{"formula": "AlRbSe2", "sg": "C2/c, no. 15", "xc": "PBEsol+D3", "harmonic mean of the directional hole effective masses [mₑ]": 0.994}